Simulation summary

* Pd₂SrGe₂ in I4/mmm, tetragonal: anisotropic Eliashberg theory in PBEsol superconducting temperature by anisotropic Eliashberg theory 2.8 K [experiment: superconducting temperature = 3.12 K (ThCr2Si2 type)]
* ScBe5 in P6/mmm: anisotropic Eliashberg theory in PBEsol superconducting temperature by anisotropic Eliashberg theory 0.0 K
* L12 Al₃Hf: anisotropic Eliashberg theory in PBEsol superconducting temperature by anisotropic Eliashberg theory 0.2 K
* ZnTcMo in I4mm, tetragonal: anisotropic Eliashberg theory in PBEsol superconducting temperature by anisotropic Eliashberg theory 12.8 K